Tb4Zn3Al intermetallic in Pmmm, No. 47 was studied in r²SCAN, from the optical spectrum, where its free-carrier plasma energy equals 3.49 eV.

Within Meep, on r²SCAN with the gap of HSE06, potassium zinc selenide (K6ZnSe4) in P6_3mc, No. 186 is found to have a WGP ER (λ = 193 nm) of 30.3 dB and a 193 nm transmittance as a wire-grid polarizer of 28 %.

Within r²SCAN+rVV10, S1 Se1 Zr1 in P3m1, No. 156 is found to have a formation energy per atom of -1.68 eV per atom.

sodium yttrium selenide (NaYSe2) in R-3m, No. 166 (temperature: 300) was studied in Boltzmann equation in r²SCAN, where its isotropic average of the lattice thermal conductivity at room temperature at the r2SCAN level equals 4.45 W/(m·K), its worst-direction phonon thermal conductivity k_ph at room temperature (Boltzmann transport, r2SCAN) equals 1.74 W/(m·K), its highest-to-lowest directional ratio of lattice thermal conductivity κ_l at room temperature obtained by solving the BTE with r2SCAN force constants equals 3.34, its mean relative phonon linewidth at room temperature (BTE, r2SCAN) equals 1.70 % and its Wigner coherence term as a fraction of the total lattice thermal conductivity at room temperature (r2SCAN, Boltzmann transport) equals 3.00 %.

Within r2SCAN, Ag1 Al1 Ge1 O4 in R3c, No. 161 is found to have a bulk modulus B of 53 GPa.

calcium chromium fluoride (CaCrF5) in C2/c, No. 15 (temperature: 300) was studied in Boltzmann equation in r²SCAN+U (remark: without scattering by spins), where its average κ_lat (r2SCAN+U, 300 K) equals 2.82 W/(m·K), its minimum over directions of the lattice thermal conductivity κ_l at room temperature from Boltzmann transport using r2SCAN with a Hubbard U correction equals 1.88 W/(m·K) and its κ_L,max/κ_L,min at room temperature from the r²SCAN+U phonon BTE equals 1.86.

Within r²SCAN+rVV10, stannite-type AZTS is found to have a ρ_calc of 4.86 g/cc, an energy above the convex hull of competing phases of 27 meV atom⁻¹ and a crystal binding energy relative to isolated atoms of 3.44 eV per atom. As measured, Ag2ZnSnS4 (pirquitasite, I-4) has a density of 4.822 g/cm³ (calculated from X-ray cell, X-ray diffraction).

holmium manganese carbide (Ho2Mn2C3) in C2/m, No. 12 was studied in r2SCAN, where its V/N equals 13.1 Å3/atom.

Within r2SCAN, Ta3O7F in Cmmm is found to have a magnetic moment per atom of 0.00 μ_B/atom.

Li3Sr3Zn intermetallic in Imm2, No. 44 was studied in r2SCAN, where its root-mean-square band velocity at E_F equals 4.74 10⁵ m/s, its ħω_p,a equals 3.11 eV, its b-axis plasma frequency equals 3.74 eV and its intraband plasma frequency for c-axis polarisation equals 3.35 eV.

TbCu4In intermetallic in F-43m, No. 216 was studied in r2SCAN, where its V/N equals 15.4 Å3/atom.

niobium copper silicide (NbCuSi) in P4/nmm, No. 129 was studied in PBEsol, where its ω_log equals 22.1 meV and its λ⟨ω²⟩ equals 96 meV².